Simulation summary

Task: estimate the rev-vdW-DF2//r²SCAN+rVV10 result for the reaction [C4H9O3P]H* + HfCp(NMe2)3 → [C4H9O3P]Hf(C5H5)(NMe2)2* + HNMe2 (HfCp(NMe2)3 = (cyclopentadienyl)tris(dimethylamido)hafnium) at a full inhibitor layer of butylphosphonic acid (bound by BuPO3H2 → PC4H10O3* + ½ H2; 5.7 per nm²), less one molecule per cell, on clean Ru(0001) (surface cell area 1.57 nm²) (remark: not checked against measurements; an unconfirmed saddle; the reference layer relaxed to a lower form).
Answer: E_TS relative to the separated reactants 1.96 eV and surface reaction barrier starting from the adsorbed state 2.52 eV